Computed values

At the hybrid DFT (HSE06) level, rhombohedral MgB₂GeO₆ [R3̄, no. 148] (at 2 GPa) shows a theoretical E_g of 6.72 eV.
At the TPSS level, tetragonal SrMoFeP₂ [I4̄m2, no. 119] shows a theoretical E_g of 0.00 eV.
At the DFT (PBEsol) level, Be3CdHg3S7 [R3m] (+0.5% uniaxial strain along [0001]) shows a theoretical E_g of 0.23 eV.
According to hybrid DFT (HSE06), Cu3NbS4 [P-43m] (on the lattice of Cu3VS4) has a theoretical E_g of 2.60 eV.